First-principles data

GGA-PBEsol predicts that BaIrGe (space group P4/nmm, #129) (-3% biaxial strain in the (001) plane) has a lattice constant a of 4.055 Å, a lattice constant c of 9.884 Å, a ρ_calc of 8.217 g/cm³, a nearest-neighbor distance averaged over all atoms of 2.719 Å, a minimum first-shell distance around Ge of 2.448 Å and a distance from germanium to the furthest atom in its first coordination sphere of 2.448 Å.
r²SCAN predicts that Na2LiRhCl6 (space group R3, #146) (+0.8% uniaxial strain along [0001]) has a lattice constant a of 6.431 Å, a lattice constant c of 19.91 Å, a ρ_calc of 2.574 g/cm³, a nearest-neighbor distance averaged over all atoms of 2.459 Å, a minimum first-shell distance around Cl of 2.367 Å and a distance from chlorine to the furthest atom in its first coordination sphere of 2.840 Å.
r²SCAN predicts that zirconium monotelluride (space group P4/nmm, #129) has a lattice constant a of 3.794 Å, a lattice constant c of 7.317 Å, a ρ_calc of 6.901 g/cm³, a nearest-neighbor distance averaged over all atoms of 2.956 Å and an average distance between Te and its 6 nearest neighbours of 3.110 Å.
r²SCAN+rVV10 gives GeSc2Te4 (space group R-3m) (+1% biaxial strain in the (0001) plane) a lattice constant a of 4.192 Å, a lattice constant c of 40.66 Å, a ρ_calc of 5.417 g/cm³, a nearest-neighbor distance averaged over all atoms of 2.897 Å, a minimum first-shell distance around Te of 2.840 Å and a distance from tellurium to the furthest atom in its first coordination sphere of 3.078 Å.